Simulation summary

| crystal | symmetry | system | theory | remark | result |
|---|---|---|---|---|---|
| Ca2Ru1.5Sb0.5O7 | Fd-3m | random alloy | r2SCAN | - | cell volume per atom 12.2 Å³ per atom |
| BaSi7N10 | Pc, no. 7 | H interstitial defect | r2SCAN with HSE06 band edges | - | ε(+/-) − E_v 3.08 eV; E_c − ε(+/-) 2.19 eV |
| β-MgMoO4 | C2/m, no. 12 | (0 0 1) facet, top layer O (out of MgO), then Mo and, on the other side, top layer 2 O, then Mg (out of MgO) and 2 O | r2SCAN | - | γ_avg 0.48 J/m²; E − E_VBM of occupied surface states 0.42 eV; half the trace of the mean surface stress tensor (tensile positive) 0.9 N/m |
| chalcopyrite CuGaTe2 | - | Te antisite on the Ga site | r2SCAN+rVV10 with HSE06 band edges | - | ε(2-/3-) − E_v 1.30 eV; E_c − ε(2-/3-) 0.09 eV |
| wurtzite BeO | - | complex formed by a H interstitial defect and F at the O position | HSE06 | some electrons of F_O–H_i(-4) may be the host's own; F_O–H_i(-4) may not be converged; some electrons of F_O(-3) may be the host's own | E_b (F_O³⁻ + H_i⁻ ⇌ (F_O–H_i)⁴⁻, positive if bound) -0.14 eV |
| Ba3Sc2TaO9 | P-3m1, no. 164 | (10-10) facet, top layer half a layer of O, then BaScO, 2 O and BaTaO | r2SCAN | - | γ_avg 1.16 J/m²; half the trace of the mean surface stress tensor (tensile positive) 0.8 N/m |
| arsenopyrite-type RhP2 | P2_1/c, no. 14 | H interstitial defect | r2SCAN with HSE06 band edges | further charges may be stable | zero-phonon line (ZPL) for hole capture at q = -1 0.55 eV; d_FC (hole capture, initial charge state -1) 0.22 eV; average vibrational quantum for hole capture by a center of charge -1 52 meV; S (Huang–Rhys, lower bound) for h⁺ capture at q = -1 4.1; crossing-point barrier for nonradiative multiphonon hole capture by the center in charge state -1 0.13 eV; E_em (radiative h⁺ capture, initial charge -1) 0.34 eV |
| Y3GaO6 | Cmc21 | neutral Y vacancy, site 8b at 0.19 0.39 0.05, Y-rich | r2SCAN | - | ΔE_f 13.34 eV |